DFT results

Formula & Case & Theory & Remark & Result \\
\hline
clean NiAl(110) surface & ordered monolayer of the thiol C4H10S (R-SH → RS* + ½ H2, R = butyl), coverage 3.46 molecules nm⁻², 2 per surface cell & BEEF-vdW on rev-vdW-DF2 geometries & not checked against measurements & reaction energy per molecule relative to the uncoated surface and gas-phase molecules (negative = favorable) -1.00 eV; WF of the uncoated surface 4.89 eV \\
adsorbate-free rutile-type GeO$_2$(110) & ordered monolayer of the amine C10H6F17N (R-NH2 → RNH2*, R = 1H,1H,2H,2H-perfluorodecyl), coverage 2.24 molecules nm⁻², 2 per surface cell & BEEF-vdW on rev-vdW-DF2 geometries & not checked against measurements; sensitive to the slab's thickness & reaction energy per molecule relative to the uncoated surface and gas-phase molecules (negative = favorable) -2.25 eV \\
clean wurtzite ZnO(10$\bar{1}$0) & ordered monolayer of the carboxylic acid C12H24O3 (R-COOH → RCOO* + H*, R = 11-hydroxyundecyl, H* on a surface anion), coverage 4.47 molecules nm⁻², 3 per surface cell & optB88-vdW on rev-vdW-DF2 geometries & not checked against measurements & reaction energy per molecule relative to the uncoated surface and gas-phase molecules (negative = favorable) -3.41 eV \\
clean AlN(10$\bar{1}$0) surface & ordered monolayer of the thiol C11H25NS (R-SH → RS* + H*, R = 11-aminoundecyl, H* on a surface anion), coverage 2.59 molecules nm⁻², 2 per surface cell & optB88-vdW on rev-vdW-DF2 geometries & not checked against measurements & reaction energy per molecule relative to the uncoated surface and gas-phase molecules (negative = favorable) -4.33 eV \\
bare Ni(111) & ordered monolayer of the carboxylic acid C12H24O2 (R-COOH → RCOO* + ½ H2, R = undecyl), 5.5 molecules per nm², 2 per cell & optB88-vdW on rev-vdW-DF2 geometries & not checked against measurements & reaction energy per molecule relative to the uncoated surface and gas-phase molecules (negative = favorable) -2.18 eV \\
bare tetragonal SrTiO3(001), TiO2-ended & ordered monolayer of the phosphonic acid C10H6F17O3P (R-PO(OH)2 → RPO3H* + H*, R = 1H,1H,2H,2H-perfluorodecyl, H* on a surface anion), coverage 3.3 molecules nm⁻², 1 per surface cell & BEEF-vdW on rev-vdW-DF2 geometries & not checked against measurements & reaction energy per molecule relative to the uncoated surface and gas-phase molecules (negative = favorable) -3.44 eV \\
clean GaN(10$\bar{1}$0) surface & ordered monolayer of the sulfonic acid C10H5F17O3S (R-SO3H → RSO3* + H*, R = 1H,1H,2H,2H-perfluorodecyl, H* on a surface anion), coverage 3.04 molecules nm⁻², 1 per surface cell & optB88-vdW on rev-vdW-DF2 geometries & not checked against measurements & reaction energy per molecule relative to the uncoated surface and gas-phase molecules (negative = favorable) -5.12 eV \\
adsorbate-free monoclinic ZrO$_2$(001) surface & ordered monolayer of the alcohol C4H10O (R-OH → RO* + H*, R = butyl, H* on a surface anion), coverage 3.73 molecules nm⁻², 1 per surface cell & r²SCAN+rVV10 on rev-vdW-DF2 geometries & not checked against measurements; the surface may rebuild to a lower form & reaction energy per molecule relative to the uncoated surface and gas-phase molecules (negative = favorable) -2.46 eV \\